First-principles data

At the r2SCANh level, CuMgBeAlS<sub>4</sub> in Pc, #7 shows a theoretical band gap of 4.10 eV.
At the DFT-r2SCAN level, Ba3AgIO7 in Cmcm shows a density of 6.39 g/cm³, an energy above competing phases of 76 meV/atom and a cohesive energy of 4.35 eV/atom.